Computed values

DFT-r2SCAN run on Ti3ThNa2O9 (space group Pnma) finished: formation energy = -3.24 eV per atom
r2SCAN+rVV10 run on Li3F2 (space group P-3m1) finished: formation energy = -2.48 eV per atom
DFT-r2SCAN run on Mo6NaTe8 (space group R-3) finished: formation energy = -0.39 eV per atom
DFT-PBEsol run on ZrSc (space group P4/mmm) finished: formation energy = 0.02 eV per atom